DFT results

TiNb2Sn in P42/mmc by r2SCAN -> Sn 5p orbital occupancy per atom 3.0, tin 5p band centre (filled states only, Fermi level at zero) -3.14 eV
Sb2SeSI2 in Pm, #6 by r2SCAN+rVV10 -> S 3p-band center vs. VBM (occupied states) -2.88 eV, I 5p orbital occupancy per atom 5.3, I 5p-band center vs. VBM (occupied states) -1.89 eV